{"compound": "clean amorphous Al2O3", "system": "surface Al atom (bonded to 3 O, and to Cl of the adsorbate; 0.1 Å below the adsorbate-free surface's top heavy atom) beside reacted SiH2Cl2 (split into ClH2Si (on O) and Cl (on Al)), surface coverage 0.90 nm⁻²", "method": "HSE06 ΔSCF on r²SCAN+rVV10 geometries", "remark": "its lab check passed, but had no case like this; one small patch, and a learned potential made the glass; other products may be lower", "Al 2p3/2 binding energy shift relative to the substrate peak [eV]": -0.09}